Calculated properties

| Formula | Symmetry | System | Functional | Remark | Result |
|---|---|---|---|---|---|
| MgPt2In | I4/mmm | -3% biaxial strain in the (001) plane | r²SCAN-L | - | cell volume per atom 16 Å^3/atom |
| Rb2GeCl5Br | I4mm, no. 107 | - | PET-OMAD-S (machine-learned potential) | - | elastic stiffness coefficient c44 9.24 GPa; Hill-averaged Poisson ratio 0.256; aggregate compressional wave velocity VP 2.603 km/s; isotropic aggregate VS 1.490 km/s; θD from the mean sound velocity 162.7 K |
| WAlO4 | C2/m, no. 12 | +1.5% shear, axes [100] and [010] | HSE06 | without LO-TO splitting | highest phonon wavenumber at q = 0 (without LO–TO splitting) 909 1/cm |
| ordered Cd0.125Hg0.125Zn0.75S | P3m1, no. 156 | - | PET-MAD-S 1.6 (machine-learned potential) | - | ΔHf -0.9 eV/atom |
| FrLuTe2 | P63/mmc | - | PET-MAD-S 1.6 (machine-learned potential) | - | lowest ω_opt(Γ) (< 0 if imaginary) 21.68 1/cm |
| HgZnTe2 | R3m | - | PET-OMAD-S (machine-learned potential) | - | cell volume per atom 31 Å^3/atom |
| Pd4CuIn3 | P4/mmm, no. 123 | - | r2SCAN | - | cell volume per atom 16 Å^3/atom |
| LaAg4Ga2 | I4/mmm, no. 139 | - | PET-OMat-S (machine-learned potential) | - | lowest ω_opt(Γ) (< 0 if imaginary) 18.73 1/cm |
| ordered ZnSiP0.5As1.5 | C2, no. 5 | - | MACE-MPA-0+D3(BJ) (machine-learned potential) | - | ΔHf -0.2 eV/atom |
| CaLaRu2Sn2 | P4mm, no. 99 | - | LDA | without LO-TO splitting | highest phonon wavenumber at q = 0 (without LO–TO splitting) 225 1/cm |
| scheelite-type lutetium orthoarsenate | - | - | r2SCAN | - | calculated E_gap 4.6 eV |
| strontium superoxide | P2/m, no. 10 | - | r2SCAN | doubtful | c lattice constant 6.227 Å; mean NN distance 1.593 Å |